Calculated properties

amorphous In-Ga-Zn oxide (In:Ga:Zn = 1:3:6), O atom (neighbours Zn at 1.97 Å (which has 4 O), Zn at 2.04 Å (4 O), In at 2.09 Å (5 O), In at 2.33 Å (6 O); 2.45 Å from the defect) at an O vacancy (charge 0; the missing O was bonded to 1 Ga and 3 Zn; nearest metals Ga at 1.4 Å, Zn at 1.7 Å, Zn at 1.8 Å, Zn at 2.5 Å and Zn at 3.5 Å) | r²SCAN (remark: not checked against measurements; a learned potential made the glass; with the core hole its sign may differ) | initial-state O 1s core-level binding energy shift relative to the O average in the defect-free film: 0.31 eV | O 1s binding energy shift in the initial-state approximation, relative to the same atom without the defect: 0.39 eV
amorphous InGaZnO_x (In/Ga/Zn molar ratio 1/3/2), O atom (bonded to 2 Ga and 2 Zn; to 2 Ga and 1 Zn without the defect; 3.92 Å from the defect) at an O vacancy holding two H (charge +2; as one H on metal and a hydroxyl; the missing O was bonded to 2 Ga and 2 Zn; nearest metals Zn at 1.5 Å, Ga at 1.9 Å, Zn at 2.2 Å, Ga at 2.3 Å and Ga at 3.3 Å) | HSE06 on r2SCAN geometries (remark: such values missed their lab check; a learned potential made the glass) | ¹⁷O C_Q: 2.49 MHz
amorphous indium gallium oxide with an atomic In:Ga ratio of 1:2, O atom (bonded to 2 In and 1 Ga; 3.61 Å from the defect) at interstitial H (charge -1; as a hydroxyl; nearest metals In at 2.5 Å, In at 2.5 Å, Ga at 2.5 Å, Ga at 2.6 Å and In at 2.6 Å) | HSE06 on r2SCAN geometries (remark: such values missed their lab check; a learned potential made the glass; metals trap two of the electrons, and in HSE06 such forms are almost never as stable as charge +1) | ¹⁷O C_Q: 5.60 MHz
amorphous In-Ga-Zn oxide (In:Ga:Zn = 1:2:1), Ga atom (bonded to 6 O; to 5 O without the defect; 3.67 Å from the defect) at an O vacancy with one H 2.4 Å away (charge -1; as H on metal; the missing O was bonded to 3 Ga; the metals nearest to the vacant site are Ga at 1.4 Å, Zn at 2.0 Å, Ga at 2.3 Å, Zn at 3.0 Å and Ga at 3.2 Å) | LAK on r2SCAN geometries (remark: such values missed their lab check; a learned potential made the glass; metals trap two of the electrons, and in HSE06 such forms are almost never as stable as charge +1) | ⁷¹Ga quadrupolar coupling constant C_Q: 16.3 MHz
polar Pca2₁ phase of Hf0.5Zr0.5O2 with 6.25 cat.% Ca and compensating vacancies on 3.12% of O sites, +2% biaxial strain relative to the polar phase's (111) plane, lowest-energy orientation for this phase, one Hf15Zr15Ca2O62 SQS cell | LDA (remark: not checked against measurements) | total energy difference with respect to the Pca2_1 ferroelectric film: 0.0 meV per formula unit
initially bare W(110), then modified (added H: 1.2 per nm²), recoil ejection of WH from the surface, kick along the outward normal to the group WH as a whole with ligands that it shared with its neighbours, which has 10 W-W and 2 H-W bonds to the surface and whose W lies 1.10 Å below the highest atom, 0.85 nm² cell at 0 K | r2SCAN+rVV10 on r2SCAN geometries (remark: the same calculation in r2SCAN missed its lab check on differences between elements' cohesive energies) | energy cost of removing a neutral WH group with both fragment and surface held rigid: 11.35 eV
o-hafnium dioxide (space group Pca21), point defect Fe_i | r²SCAN | nearest-neighbour Fe–O distance, charge state +5: 1.81 Å | nearest-neighbour Fe–O distance, charge state +4: 1.82 Å | nearest-neighbour Fe–O distance, charge state +3: 1.85 Å | nearest-neighbour Fe–O distance, charge state +2: 1.91 Å | nearest-neighbour Fe–O distance, charge state +1: 1.91 Å | nearest-neighbour Fe–O distance, charge state -1: 1.93 Å
amorphous indium gallium oxide with an atomic In:Ga ratio of 3:1, In atom (bonded to 5 O; 3.29 Å from the defect) at an O vacancy (charge +2; the missing O was bonded to 4 In; nearest metals In at 2.2 Å, In at 2.4 Å, In at 2.7 Å, In at 2.7 Å and In at 3.3 Å) | LAK on r2SCAN geometries (remark: such values missed their lab check, which had only other elements; a learned potential made the glass; includes a lasting rearrangement of the glass) | C_Q (e²qQ/h) of ¹¹⁵In: 145 MHz
polar Pca2₁ phase of HfO2 with 6.25 cat.% Lu and compensating vacancies on 1.56% of O sites, (111) film, biaxial strain ε = 0%, one quasi-random cation arrangement in a Hf30Lu2O63 cell | r2SCAN+rVV10 | crystal volume per cation-sublattice site: 33.39 Å^3 | mean anion polar displacement (fluorite reference): 0.273 Å | average in-plane stress (positive = tensile, negative = compressive): 0.2 GPa
alpha-quartz SiO2 (space group P3221), Mg on Si's site next to Sn on Si's site, charge -1, spin 1/2, about C1 symmetry, nucleus: Si with 4 O at 1.60 to 1.63 Å, 3.37 Å from the atom with the most spin | r2SCAN on HSE06 geometries (remark: HSE06, which gave the structure, may spread the hole too far) | Voronoi atomic spin population ρ: 0.003 electrons
hexagonal lanthanum(III) oxide, Y_La-Al_La pair, charge 0, atom: Y with 7 O at 2.20 to 2.77 Å and 1 Al at 3.22 Å, part of the defect | PBEsol ΔSCF on r2SCAN geometries (remark: such values missed their lab check, which had only other elements) | Y 3d core-level shift with respect to Y_La in the 0 charge state: 0.03 eV
slab model of the orthorhombic Pca21 ZrO2 (001) surface (free-standing, 12 cation layers), polar axis along c, 1×2 supercell, 1 O²⁻ transferred from the negative to the positive surface per 53 Å² | r2SCAN+rVV10 (remark: not checked against measurements; rough, as the bare film leaves this phase) | (E − E_bare)/N for N charge pairs placed on the film's surfaces: 1.315 eV
Ti2AlC (space group P63/mmc), migration of the helium interstitial, maximum over directions in the (001) plane, p(He) = 1 bar, assuming infinite dilution and no compound formation | r2SCAN+rVV10 + harmonic transition-state theory on rescaled r2SCAN geometries and vibrations (remark: not checked against measurements) | log₁₀ of the permeability Φ (atoms m⁻¹ s⁻¹) at 100 °C: -23.4 | log₁₀ of the permeability Φ (atoms m⁻¹ s⁻¹) at 400 °C: -5.8 | log₁₀ of the permeability Φ (atoms m⁻¹ s⁻¹) at 800 °C: 2.4
amorphous In-Zn oxide (In:Zn = 1:2), O atom (bonded to 2 In and 2 Zn; 3.00 Å from the defect) at interstitial H (charge -1; as H on metal; nearest metals Zn at 1.8 Å, In at 2.0 Å, Zn at 2.8 Å, Zn at 3.0 Å and In at 3.0 Å) | r²SCAN (remark: such values missed their lab check; a learned potential made the glass; usually not the lowest form at this charge) | ¹⁷O C_Q: 2.65 MHz | η (EFG): 0.87
w-aluminium nitride, point defect Ca_Al, charge +1, spin 1, about Cs symmetry, nucleus: Ca with 5 N at 2.16 to 2.85 Å, part of the defect, 2.23 Å from the atom with the most spin | r2SCAN on HSE06 geometries (remark: the sign means little, as η is near 1) | eQV_zz/h for ⁴³Ca: -3.15 MHz
GaN(10-10) (clean surface), surface N atom (bonded to 3 Ga, and to Ti of the adsorbate; 0.1 Å below the adsorbate-free surface's top heavy atom; one of 2 alike) beside intact adsorbed TiCl4, adsorption density 1.01 nm⁻² | r2SCAN on r2SCAN+rVV10 geometries (remark: partly dissociated, with a bond stretched by over 18%) | net Bader charge of the nitrogen atom in the ground state: -1.50 e | Bader charge on core-ionised N, counting the hole's positive charge: -1.31 e
amorphous InGaZnO_x (In/Ga/Zn molar ratio 2/3/1), In atom (bonded to 6 O; 3.58 Å from the defect) at an O vacancy (charge 0; the missing O was bonded to 1 In and 2 Ga; nearest metals In at 1.6 Å, Ga at 1.8 Å, Ga at 2.1 Å, In at 2.9 Å and In at 3.6 Å) | HSE06 on r2SCAN geometries (remark: such values missed their lab check, which had only other elements; a learned potential made the glass; the sign means little, as η is near 1) | C_Q (e²qQ/h) of ¹¹⁵In: 70 MHz
Br-terminated Ge(100)-(2×1) (one Br per dimer atom), etch step (*Ge)2(*GeBr)GeBr + HF(g) → (*Ge)2(*GeBr)GeF + HBr(g) (HF replacing Br), 1.28 nm² slab model | HSE06-D3(BJ)//r2SCAN+rVV10 with a CCSD(T) cluster correction (remark: r2SCAN+rVV10 missed its lab check on barriers) | ΔE‡ relative to the adsorbed reactants: 1.44 eV | barrier height relative to the separated reactants: 1.30 eV | activation energy of the reverse reaction starting from the adsorbed products: 0.88 eV | overall activation energy (maximum energy rise from any state to any later state, desorption included): 1.44 eV
gas-phase reaction Rh(Me-amd)(CO)2 + PH3 → Rh(PH2)(CO)2 + HMe-amd, HMe-amd: N,N'-dimethylacetamidine, Me-amd: N,N'-dimethylacetamidinate | ωB97X-D3(BJ) | change in entropy from reactants to products at 298 K and 1 bar: 47.3 J/(mol K) | change in zero-point energy on reaction: 8.1 kJ/mol
cobalt monoaluminide (CoAl) (space group Pm-3m), randomly distributed Al vacancies, 11.8 per 100 lattice sites, i.e. 24% of the Al sublattice, ferromagnetic initialization | LDA on PBEsol geometries (remark: not fully relaxed) | site-averaged absolute magnetic moment: 0.15 Bohr magnetons | largest local magnetic moment magnitude: 1.51 Bohr magnetons
Mn at the (11-24)[1-100] symmetric tilt grain boundary in hcp Ru, substituting for Ru, 3.1 solute atoms per nm² | LDA + Landauer transport (remark: the same calculation in r2SCAN missed its lab check on pure metals' clean boundaries; what a magnetic solute adds depends strongly on the functional; may not be converged) | solute-induced increase in specific grain boundary resistance: -0.066 fΩ m² | resistance-area product: 0.668 fΩ m² | mean electron reflection probability: 54.0 % | specific Landauer conductance (per unit area): 0.8088 ×10¹⁵ S/m²
rutile stannic oxide, vanadium at the tin position, charge 0, spin 1/2, about D2h symmetry, nucleus: Sn with 6 O at 2.06 to 2.08 Å, 3.7 Å from the atom with the most spin, mean of 4 alike | r2SCAN on HSE06 geometries (remark: the isotropic part lacks core polarization) | isotropic ¹¹⁹Sn hyperfine coupling constant A_iso: -119 MHz | anisotropic ¹¹⁹Sn hyperfine coupling constant b (A∥ = a + 2b): -3.23 MHz
amorphous indium zinc oxide with an atomic In:Zn ratio of 1:1, O atom (of a hydroxyl; neighbours Zn at 2.01 Å (which has 4 O), Zn at 2.07 Å (5 O), In at 2.48 Å (5 O); H at 0.978 Å; 0.98 Å from the defect) at interstitial H (charge -1; as a hydroxyl; nearest metals Zn at 2.4 Å, Zn at 2.5 Å, Zn at 2.8 Å, Zn at 2.8 Å and Zn at 2.8 Å) | LAK on r2SCAN geometries (remark: such values missed their lab check; a learned potential made the glass; it may ionize in a larger cell; metals trap two of the electrons, and in HSE06 such forms are almost never as stable as charge +1) | ¹⁷O C_Q: -5.80 MHz | η (EFG): 0.13
amorphous In-Ga-Zn oxide (In:Ga:Zn = 2:1:2), Zn atom (bonded to 4 O and 1 H; to 4 O without the defect; 1.93 Å from the defect) at an O vacancy holding one H (charge -1; as H on metal; the missing O was bonded to 1 In, 1 Ga and 1 Zn; nearest metals Ga at 1.8 Å, Zn at 1.9 Å, Zn at 2.5 Å, In at 2.7 Å and Ga at 3.6 Å) | HSE06 on r2SCAN geometries (remark: such values missed their lab check; a learned potential made the glass; it may ionize in a larger cell; metals trap two of the electrons, and in HSE06 such forms are almost never as stable as charge +1) | C_Q(⁶⁷Zn): 17.3 MHz
sapphire (aluminium oxide), Zr_Al-Hf_Al pair, charge +1, spin 1/2, about C3 symmetry, nucleus: Zr with 6 O at 2.02 to 2.18 Å, part of the defect and with the most spin | r2SCAN on HSE06 geometries | Voronoi atomic spin population ρ: 0.425 electrons
the gas-phase dissociative ionization e⁻ + Cr(C2Me2)(CO)4 → Cr(CO)4 + MeC≡CMe⁺ + 2 e⁻, C2Me2: 2-butyne | B2GP-PLYP-D3(BJ)//ωB97X-D3(BJ) (remark: not checked against measurements) | thermochemical onset at 0 K: 11.56 eV
Si-doped Σ5 (310)[001] symmetric tilt grain boundary of bcc Ta, one segregated atom for every 1.04 nm² of boundary | RPBE (remark: only its sign in r2SCAN was checked against measurements; the cut leaves faces that lie above the crystal's plain ones) | Rice-Wang change in work of separation per solute atom, solute left in its as-cleaved position (negative if embrittling): -0.56 eV
the gas-phase dissociative ionization e⁻ + SiI(NMe2)2 → SiI(NMe2) + NMe2⁺ (rearranged) + 2 e⁻ | ωB97M-V//ωB97X-D3(BJ) (remark: not checked against measurements) | thermochemical onset at 0 K: 7.66 eV
amorphous In2O3, In atom (bonded to 5 O at 2.08 to 2.19 Å), melt-quench model no. 6, without defects | r²SCAN (remark: such values missed their lab check, which had only other elements; a learned potential made the glass) | C_Q (e²qQ/h) of ¹¹⁵In: 257 MHz | η (EFG): 0.25
the reaction TiBr4* → TiBr3* + Br* on Al-terminated γ-TiAl(110) precovered with 3.7 CH3CH(CH2)CH3 per nm², 1.37 nm² cell | harmonic transition-state theory on rev-vdW-DF2 (remark: this method missed its lab check on clean surfaces' barriers; the surface itself rearranges; the layer rearranges into a higher form than its reference, and a lower one may exist; may include a further rebuilding of the surface; getting through the layer probably has a higher barrier; no saddle, as the path falls straight to the products; may be too fast, as any rise to the separated fragments isn't counted) | log10 γ (reaction probability per gas-phase collision with the surface, no blocking by the layer, 300 °C): -2.2
wurtzite BeO (space group P63mc), F on O's site next to interstitial H, charge -2, Cs symmetry, local vibrational mode: the 3rd highest of 3 | r²SCAN | harmonic frequency: 1656 1/cm | harmonic vibrational frequency (104-site supercell, single k-point): 1643 1/cm | harmonic frequency with the defect's H replaced by D: 1204 1/cm
β-trisilicon tetranitride (space group P63/m), point defect K_Si, 1E20 defects/cm3 of charge -3, K shifted off its lattice site (interstitial-like, adjacent vacancy), no phonon scattering by carriers, direction-averaged | HSE06 (partly with r2SCAN force constants) + T-matrix and Boltzmann transport (remark: the same calculation in r2SCAN missed its lab check on dopants that give free carriers; the defect's scattering is probably a little low; this method makes the pure crystal's conductivity far too high; rough, as a distortion around the defect is nearly unstable) | lattice thermal conductivity κL at 300 K including only the force-constant perturbation of the defect: 79.0 W/m·K